We ran DFT-r2SCAN on rock-salt zirconium nitride [#225] and found that its volume-specific absorption cross-section σ_abs/V of a small sphere in H₂O (400–700 nm) is 70 μm²/μm³ and its volume-specific absorption cross-section σ_abs/V of a small sphere in H₂O (700–1350 nm) is 0.52 μm²/μm³.
When CaThBr6 [Pmma] is calculated with r2SCAN+rVV10, the E_f is -2.06 eV atom⁻¹.
We ran r2SCAN+rVV10 on In2PdPt3Te6 [#164] and found that its average volume per atom is 24.6 Å^3/atom.
We ran DFT-r2SCAN on EuAu5In [I-4m2] and found that its Eu magnetic moment is 6.78 μB.
When La2Al2Ge [Cmcm] is calculated with DFT-r2SCAN, the ρλ figure of merit along the worst transport axis is 81.1 ×10⁻¹⁶ Ω m² and the spin polarization P of the electric current is 34 %.
We ran DFT-r2SCAN on Al5Au6Mg [#65] and found that its ⟨V_Bader⟩(Mg) is 5.4 Å³, its ⟨V_Bader⟩(Au) is 25.5 Å³ and its ⟨V_Bader⟩(Al) is 7.4 Å³.
When F5O2Y3 [#62] is calculated with r2SCAN shifted to the HSE06 gap, the direct-transition absorption onset at α = 1 × 10⁴ cm⁻¹ is 7.75 eV, the computed absorption edge offset above E_g is 0.21 eV, the direct-transition absorption onset at α = 10 × 10⁴ cm⁻¹ is 8.02 eV, the optical absorption coefficient for vertical transitions at a wavelength of 589 nm is 0.00 per μm and the limiting efficiency of a 0.5-micrometre-thick solar cell based on the direct absorption spectrum is 0.0 %.
We ran r2SCAN+U on Li2Cr5(PO4)4 [P-1] and found that its P–O nearest-neighbor distance is 1.51 Å, its Li–O nearest-neighbor distance is 1.94 Å and its Cr–O nearest-neighbor distance is 2.00 Å.
When AuO6V2 [#15] is calculated with r2SCAN+U, the ⟨V_Bader⟩(Au) is 20.6 Å³, the ⟨V_Bader⟩(V) is 7.5 Å³ and the ⟨V_Bader⟩(O) is 15.2 Å³.
When GeIr2Zr [#63] is calculated with DFT-r2SCAN, the intensity reflection coefficient at 450 nm is 48 %, the intensity reflection coefficient at 550 nm is 52 %, the intensity reflection coefficient at 633 nm is 52 % and the intensity reflection coefficient at 650 nm is 52 %.
When MgRu5Ti4 [#123] is calculated with DFT-r2SCAN, the Ti–Ru nearest-neighbor distance is 2.56 Å and the Mg–Ru nearest-neighbor distance is 2.76 Å.
We ran r2SCAN+rVV10 on Br4NaRb2Tl [#10] and found that its average electron effective mass is 0.65 mₑ.
We ran r2SCAN+rVV10 shifted to the HSE06 gap on Cs3KO5Sb2 [#8] and found that its 589 nm refractive index along an indicatrix axis inclined at 20° to a is 1.84, its refractive index at 589 nm at 30° to the c axis is 1.90 and its refractive index for 589 nm light polarised parallel to the b-axis is 1.91.
When Rh2InSn2 [Pmmn] is calculated with DFT-r2SCAN, the average volume per atom is 19.4 Å^3/atom.
We ran DFT-r2SCAN on AmNO2Ta [#40] and found that its occupation n_2p per O atom is 4.9, its occupied O 2p band centre relative to E_F is -5.77 eV, its occupation n_2p per N atom is 4.0 and its occupied N 2p band centre relative to E_F is -4.36 eV.
We ran DFT-r2SCAN on CoGeMnTi [#216] and found that its elastic constant C11 is 395 GPa, its elastic constant C12 is 135 GPa and its elastic constant C44 is 136 GPa.
We ran DFT-r2SCAN on Ba8PdIn2 [C2/m] and found that its total magnetic moment per atom is 0.00 μ_B/atom.
We ran r2SCAN+rVV10 on Cu2PtTe6 [#162] and found that its Pt–Te nearest-neighbor distance is 2.68 Å and its Cu–Te nearest-neighbor distance is 2.70 Å.
We ran DFT-r2SCAN on InY2Zn2 [#127] and found that its E_f is -0.52 eV atom⁻¹.
We ran r2SCAN+U on CoLa3NiO8Sr [#6] and found that its occupation n_5d per La atom is 1.2, its La 5d-band center vs. VBM (occupied states) is -2.98 eV, its occupation n_4f per La atom is 0.2, its La 4f-band center vs. VBM (occupied states) is -2.13 eV, its occupation n_3d per Ni atom is 8.1 and its Ni 3d-band center vs. VBM (occupied states) is -3.20 eV.
When Zr3Rh2Ga4 [P-6] is calculated with DFT-r2SCAN, the ρλ figure of merit along the worst transport axis is 40.2 ×10⁻¹⁶ Ω m².
When C15H11AsOS2 [#9] is calculated with r2SCAN+rVV10, the hole effective mass at 4 degrees from the crystallographic c direction is 7.8 mₑ and the m_h* (4° from a*) is 24 mₑ.
We ran DFT-r2SCAN on ordered CoGa0.25Al0.75 [#47] and found that its CIELAB lightness L* is 76, its CIE a* is -1, its CIE 1976 b* coordinate is 10 and its C* is 10.
When BCo2SiY [#107] is calculated with DFT-r2SCAN, the computed band gap is 0.00 eV.